Q: What does DFT (PBEsol) give for Mg2Sn2As3 in R3m (remark: doubtful: it includes the strain energy of another functional's geometry)?
A: The formation energy is -0.22 eV/atom.

Q: What does DFT (r2SCAN) give for a (101)-oriented surface of Bi2O2Se (bismuth oxyselenide) in I4/mmm (7.4 Å film) (remark: doubtful: it includes the strain energy of another functional's geometry)?
A: The surface energy is 0.43 J/m2.

Q: What does PBE+D3(BJ) give for TeSe3 in P3121?
A: The elastic constant C44 is 34.34 GPa, the energy of mixing from Te and Se in the P3121 structure is 9.784 meV/atom, the Poisson's ratio (Hill average) is 0.264, the longitudinal speed of sound in a polycrystal is 2.962 km/s, the transverse speed of sound in a polycrystal is 1.677 km/s and the elastic Debye temperature is 186.2 K.

Q: What does DFT (PBE) give for Sn3Si5Ge8 in Pmm2?
A: The lattice constant a is 4.118 Å, the lattice constant b is 8.245 Å and the lattice constant c is 11.68 Å.

Task: estimate the DFT (PBEsol) result for a (110)-oriented surface of Ni2AuSn in Fm-3m (4.3 Å film).
Answer: surface energy 1.27 J/m2

Task: estimate the PET-MAD-S 1.6 (machine-learned potential) result for YSc2InN4 in I-4m2.
Answer: bulk modulus 184 GPa

Q: What does DFT (PBE) give for a neutral Ni monovacancy (V_Ni) (site 1 of 3) in Fe3CoNi8 in Cmmm (24-atom cell)?
A: The density of states within about 0.4 eV of the Fermi level is 0.835 states/eV per atom, the spin polarisation near the Fermi level is -55.09 %, the net spin moment of the cell is 30.04 μB and the largest spin moment on one atom is 2.909 μB.

Task: estimate the DFT (r2SCAN) result for a neutral Ga monovacancy (V_Ga) in NaTl-type LiGa (32-atom cell).
Answer: mean outward shift of the defect site's first shell of neighbours -0.307 Å and largest shift of a host atom 0.603 Å